DFT results

Task: estimate the r2SCAN+rVV10 result for Sr-doped polar orthorhombic ZrO<sub>2</sub> (Pca2₁) with Sr on 3.12% of cation sites and charge-compensating vacancies on 1.56% of O sites (ε<sub>xx</sub> = ε<sub>yy</sub> = 0% referred to the polar phase's (111) plane, this phase's own lowest-energy orientation, one SQS realization, Zr<sub>31</sub>SrO<sub>63</sub>).
Answer: effective coordination number of Sr 6.3, mean bond length of Sr 2.443 Å, effective coordination number of Zr 6.6, mean bond length of Zr 2.143 Å, effective coordination number of O 3.3 and mean bond length of O 2.144 Å

Q: What does r2SCAN+rVV10 give for monoclinic (P21/c) HfO2 with Sr on 3.12% of the cation sites and compensating vacancies on 1.56% of the O sites (clamped to the polar phase's (111) plane at -1% biaxial strain, in its own lowest orientation, one quasi-random Hf31SrO63 cell) (remark: the monoclinic phase is strongly distorted)?
A: The effective coordination number of Sr is 5.9, the mean bond length of Sr is 2.399 Å, the effective coordination number of Hf is 6.2, the mean bond length of Hf is 2.109 Å, the effective coordination number of O is 3.2 and the mean bond length of O is 2.115 Å.